Computed values

Calculations on Li3YBi2 (space group P-3m1) with r2SCAN yield a shear modulus of 32 GPa and a modulus of elasticity in tension of 76 GPa.
Calculations on Ti$_{4}$Ga$_{3}$ (space group P6/mmm, no. 191) with r2SCAN yield a magnetic moment per atom of 0.00 μ_B/atom.
With optB86b-vdW, we obtain for LiBiPoBr$_{2}$ (space group R3m, no. 160) a formation enthalpy of -0.87 eV atom⁻¹.
Calculations on K$_{2}$Zn$_{3}$(SeO$_{3}$)$_{4}$ (space group C2/c, no. 15) with r²SCAN+rVV10 yield a mass per unit volume of 3.95 g cm⁻³, a signed distance to the hull of all other phases (positive above) of 4 meV per atom and a crystal binding energy relative to isolated atoms of 3.83 eV atom⁻¹. Experimentally, it has a density of 3.89 g/cm³ (calculated from X-ray cell).
Calculations on LiSr$_{2}$Si$_{3}$ (space group Fmmm, no. 69) with PBE yield a mass per unit volume of 3.07 g cm⁻³, a signed distance to the hull of all other phases (positive above) of -11 meV per atom, a crystal binding energy relative to isolated atoms of 3.53 eV atom⁻¹ and a DOS at the Fermi level of 0.23 per eV per atom.
Calculations on Tl$_{2}$AgFeF$_{6}$ (space group Fm$\bar{3}$m, no. 225) with r²SCAN+rVV10 yield a largest local moment of 3.97 Bohr magnetons, a magnetization of 0.00 T and a ferromagnetic stabilization energy relative to the lowest competing magnetic order of -12 meV per magnetic atom.
With r2SCAN, we obtain for CaBiO$_{2}$I (space group I4mm, no. 107) a mass per unit volume of 6.29 g cm⁻³, a signed distance to the hull of all other phases (positive above) of 12 meV per atom and a crystal binding energy relative to isolated atoms of 4.25 eV atom⁻¹.
With r2SCAN, we obtain for YHf$_{2}$N$_{2}$ (space group P$\bar{3}$m1, no. 164) a magnetic moment per atom of 0.08 μ_B/atom.
With HSE06, we obtain for Ba3Bi2 (space group P-3m1) a calculated smallest direct gap of 0.79 eV.
With PBE, we obtain for Ti$_{2}$B$_{2}$N (space group R$\bar{3}$m, no. 166) a mass per unit volume of 4.86 g cm⁻³, a signed distance to the hull of all other phases (positive above) of 22 meV per atom, a crystal binding energy relative to isolated atoms of 6.97 eV atom⁻¹ and a DOS at the Fermi level of 0.21 per eV per atom.
With rev-vdW-DF2, we obtain for Cs$_{4}$IBr$_{3}$ (space group Im$\bar{3}$m, no. 229) a magnetic moment per atom of 0.00 μ_B/atom.
With HSE06, we obtain for PdBrCl (space group P2$_{1}$, no. 4) a calculated energy band gap of 1.78 eV.
Calculations on Na$_{2}$Nb$_{3}$B$_{12}$ (space group R$\bar{3}$m, no. 166) with PBE yield a mass per unit volume of 4.46 g cm⁻³, a crystal binding energy relative to isolated atoms of 6.10 eV atom⁻¹ and a DOS at the Fermi level of 0.19 per eV per atom.
Calculations on MnFe$_{2}$Au (space group P4mm, no. 99) with r2SCAN yield a largest local moment of 3.82 Bohr magnetons, a magnetization of 0.00 T, an absolute DOS spin polarization at E$_{F}$ of 0.0 % and a ferromagnetic stabilization energy relative to the lowest competing magnetic order of -13 meV per magnetic atom.
Calculations on Er(OH)2Cl (space group P21/m) with PBE yield a mass per unit volume of 5.43 g cm⁻³ and a signed distance to the hull of all other phases (positive above) of -7 meV per atom.
With r²SCAN+rVV10, we obtain for K$_{2}$LiTlCl$_{6}$ (space group Fm$\bar{3}$m, no. 225) a mass per unit volume of 3.22 g cm⁻³, a signed distance to the hull of all other phases (positive above) of 31 meV per atom and a crystal binding energy relative to isolated atoms of 3.09 eV atom⁻¹.
Calculations on LiMnCoGe (space group F-43m) with r2SCAN yield a mass per unit volume of 6.76 g cm⁻³, a crystal binding energy relative to isolated atoms of 3.54 eV atom⁻¹ and a DOS at the Fermi level of 0.44 per eV per atom.
Calculations on Cs$_{2}$AuSb (space group Fm$\bar{3}$m, no. 225) with PBE yield a largest local moment of 1.30 Bohr magnetons, a magnetization of 0.12 T, an absolute DOS spin polarization at E$_{F}$ of 100 % and a ferromagnetic stabilization energy relative to the lowest competing magnetic order of 12 meV per magnetic atom.
Calculations on Eu$_{2}$CrTaO$_{6}$ (space group Fm$\bar{3}$m, no. 225) with HSE06 yield a calculated smallest direct gap of 1.53 eV and a mass per unit volume of 8.58 g cm⁻³.
Calculations on GeSiO4 (space group Pc) with r²SCAN+U yield a magnetic moment per atom of 0.00 μ_B/atom.
With PBE, we obtain for FePtSn$_{2}$ (space group P$\bar{3}$m1, no. 164) a volume of 19.8 Å³ per atom.
Calculations on GeBrCl (space group C2/m) with rev-vdW-DF2 yield a magnetic moment per atom of 0.00 μ_B/atom.
With r²SCAN+D4, we obtain for LuOCl (space group R-3m) (orbitals: Cl Lu O) a share of Lu f at the bottom of a free layer's empty states of 0.0 %, an O s-projected share of the lowest unoccupied states of the isolated monolayer of 0.0 % and an O p-projected share of the lowest unoccupied states of the isolated monolayer of 11 %.
Calculations on Ba$_{2}$NiSnO$_{6}$ (space group Fm$\bar{3}$m, no. 225) with r2SCAN yield a magnetic moment per atom of 0.40 μ_B/atom.
With self-consistent phonons (a learned potential corrected by PBEsol, on DFT's structure as the potential relaxed it when warm), we obtain for CsBa$_{2}$InPa$_{2}$O$_{9}$ (space group P$\bar{3}$m1, no. 164) (temperature: 300) a lowest static phonon frequency in the superlattice at 300 K (SCPH, PBEsol-corrected potential) of -18 cm^-1, a lowest static phonon frequency among modes that double the unit cell at 300 K from SCPH using a potential corrected to PBEsol of -18 cm^-1, a static frequency ω of the lowest-lying q = 0 optical phonon at T = 300 K by SCPH on a PBEsol-corrected potential of 52 cm^-1, a degree of anharmonicity at 300 K from SCPH with a PBEsol-corrected machine-learning potential of 0.26, a SCPH volume V at T = 300 K using an interatomic potential corrected to PBEsol of 16.49 Å³ per atom and a lowest dynamically stable temperature from SCPH with a PBEsol-corrected potential of 350 K.
Calculations on PbI$_{2}$ (space group P$\bar{6}$2m, no. 189) with PBE yield a magnetic moment per atom of 0.00 μ_B/atom.
With r2SCAN, we obtain for TlZrF6 (space group R-3) a volume of 17.7 Å³ per atom.
With HSE06, we obtain for K2SnO2 (space group P212121) a magnetic moment per atom of 0.00 μ_B/atom.
Calculations on GeAs$_{4}$Te$_{7}$ (space group P$\bar{3}$m1, no. 164) with evGW0 yield a calculated energy band gap of 0.44 eV.
Calculations on RbLuI$_{4}$ (space group P2/c, no. 13) with HSEsol yield a magnetic moment per atom of 0.00 μ_B/atom.
With r2SCAN, we obtain for SrMg$_{2}$As$_{2}$ (space group I4/mmm, no. 139) a volume of 24.4 Å³ per atom.
With PBE, we obtain for BaPdSe$_{2}$ (space group I$\bar{4}$2d, no. 122) a formation enthalpy of -1.08 eV atom⁻¹.